First-principles data

H$_{2}$O adsorbed on Ru(0001) already carrying 5.9 C$_{2}$H$_{5}$ adsorbates per square nanometre, slab area 1.02 × 10⁻¹⁴ cm² per cell by optB88-vdW//rev-vdW-DF2 (remark: the same calculation in rev-vdW-DF2 missed its lab check on clean surfaces; it binds differently on the clean surface) -> adsorption energy relative to that on the clean surface (positive = destabilized) 0.37 eV
MoO$_{2}$Cl$_{2}$ adsorbed on Mo(110) already carrying 3.6 C$_{2}$H$_{5}$ adsorbates per square nanometre, slab area 1.12 × 10⁻¹⁴ cm² per cell by r²SCAN+rVV10//rev-vdW-DF2 (remark: the same calculation in rev-vdW-DF2 missed its lab check on clean surfaces; the layer rearranges into a higher form than its reference, and a lower one may exist; it may split as it lands) -> adsorption energy relative to that on the clean surface (positive = destabilized) 0.39 eV
CH$_{3}$CHOH on F-precovered Rh(111) (9.9 F/nm²), slab area 1.01 × 10⁻¹⁴ cm² per cell by rev-vdW-DF2 (remark: this method missed its lab check on clean surfaces; includes a transfer of charge that depends on the cell, and is probably overstated; it binds differently on the clean surface) -> adsorption energy relative to that on the clean surface (positive = destabilized) -1.26 eV